First-principles data

crystal, symmetry, case, theory, remark, result
bixbyite In2O3, Ia-3, "interstitial F next to interstitial H, charge +1, spin 1/2, about C1 symmetry, nucleus: In with 6 O at 2.10 to 2.22 Å, 2.22 Å from the atom with the most spin", r²SCAN on HSE06 geometries, the defect's images may have set the spin's place; the isotropic part lacks core polarization, "isotropic hyperfine coupling constant a_iso for ¹¹⁵In -217 MHz; axial component of the ¹¹⁵In hyperfine tensor, (A∥ − a_iso)/2 4.51 MHz"
atomic Cl adsorbed on Mo/Si-terminated tetragonal MoSi2(110), -, -, detailed balance with unit sticking on RPBE//rev-vdW-DF2, the same calculation in rev-vdW-DF2 missed its lab check on binding energies, log10(k_des/s⁻¹) at 200 °C -20.3; log10(k_des/s⁻¹) at 300 °C -14.3; log10(k_des/s⁻¹) at 400 °C -10.1
substitutional N at the O site in a-InGaZnO with In:Ga:Zn = 2:3:1, -, at an O site with original bond lengths of 1.83 and 1.87 Å (Ga–O) and 2.16 Å (In–O), hybrid DFT (HSE06), "a learned potential made the glass; not checked against measurements, and a related check on crystals missed; a single hole may be bound too weakly; one site in one model", effective correlation energy U_eff -0.19 eV
interstitial oxygen in amorphous indium gallium zinc oxide (In:Ga:Zn = 2:1:2), -, "at a site where it rests at charge 0 as a peroxide ion, with O bonded to Ga at 1.88 Å, Zn at 2.01 Å, and O bonded to In at 2.12 Å, Zn at 2.16 Å, In at 2.50 Å", DFT (r2SCAN), "a learned potential made the glass; not checked against measurements, and a related check on crystals missed; a single hole may be bound too weakly; one site in one model", E_c − ε(0/-) 0.53 eV; E_c − ε(-/2-) 0.89 eV; ε(0/-) − E_v 0.75 eV; ε(-/2-) − E_v 0.38 eV
"O_i defect in amorphous In-Ga oxide, cation ratio In:Ga = 2:1", -, "relative to (1/2)O2 with E_F at the CB minimum, site whose relaxed q = 0 state is a peroxy group, bonds in Å: first O to Ga 1.88 and In 2.39, second O to Ga 1.90 and In 2.23", HSE06 (relaxed in HSE06), "a learned potential made the glass; not checked against measurements, and a related check on crystals missed; one site in one model", formation energy in charge state 0 0.85 eV; formation energy in charge state -2 -0.69 eV
O absorbed interstitially just under the (111) surface of Pd, -, "1.7 oxygen atoms per nm², in the most stable of the sites lying 2.15 to 4.3 Å under the surface", RPBE on rescaled rev-vdW-DF2 geometries, the same calculation in rev-vdW-DF2 missed its lab check on pure metals, ΔE_abs of O vs. gas-phase H2O − H2 (negative = exothermic) 3.26 eV; ΔE relative to on-surface O 1.98 eV
pristine CoSi2(111) terminated by a complete Si–Co–Si triple layer, -, "Hf atom (in Cl3Hf; bonded to 3 Cl, and to 4 Si and 3 Co of the surface) of reacted HfCl4 (split into Cl3Hf (on Co and Si) and Cl (on Co and Si)), adsorbed at an areal density of 0.91/nm²", r²SCAN ΔSCF on r²SCAN+rVV10 geometries, not checked against measurements; other products may be lower; less sure for a transition metal in a compound, "ΔBE(Hf 4f7/2) vs. Hf bonded to 4 Cl in gas-phase HfCl4, after adding the work function Φ of the adsorbate-free surface -3.34 eV; Hf 4f7/2 BE shift due to initial-state effects, relative to Hf with bonds to 4 Cl in HfCl4 vapor, with the adsorbate-free surface's WF added -0.24 eV; relaxation contribution to the Hf 4f7/2 chemical shift relative to Hf bonded to 4 Cl in the free HfCl4 molecule, after addition of the adsorbate-free substrate's work function -3.10 eV"
amorphous phosphosilicate with a 1:8 phosphorus-to-silicon atom ratio (represented by Si32P4O74), -, "reaction Si-O + HBr → Si-Br + H-O of one molecule with one Si-O bond, scission of a representative 1.62 Å bond, with 4 O around the attacked silicon and 2 Si subtending 148° at the leaving oxygen", r²SCAN on r²SCAN+rVV10 geometries, "barely checked against measurements; the glass is a bond-switching model; probably about 0.2 eV too low, to judge by coupled cluster on molecules", E(TS) − E(free molecule) − E(empty glass) 2.24 eV; reaction barrier measured from the molecule's most stable state beside the bond 0.93 eV
wurtzite BeO, P63mc, "Si on Be's site, charge +2, no free-carrier scattering, 1e20 defects/cm³, averaged over directions", r²SCAN + T-matrix and Boltzmann transport, this method missed its lab check on dopants that give free carriers; the defect's scattering is probably a little low, κ_lat(200 K) 312 W/m-K; κ_lat(400 K) 145 W/m-K; κ_lat(600 K) 98.8 W/m-K
"substitutional nitrogen (N_O) near the interface in an amorphous Al2O3-on-InGaZn4O7 stack, both layers amorphous", -, "z = 6.4 Å into amorphous InGaZn4O7, with z = 0 at interface 1", HISS, one site in one model; a metastable level in HSE06; the glass itself may hold the carrier; includes a wider rearrangement of the stack; the same calculation in HSE06 missed its lab check, "ε(+1/0) − E_VBM, a-InGaZn4O7 2.55 eV"
the reaction CH3CH2O* → CH3CHO* + H* on Rh(111), -, -, optB88-vdW//rev-vdW-DF2, not checked against measurements, reaction energy with each species adsorbed separately -0.08 eV
gaseous MoCl(OMe), -, name: chloro(methoxo)molybdenum, ωB97M-V//ωB97X-D3(BJ), -, multiplicity of the most stable spin state 5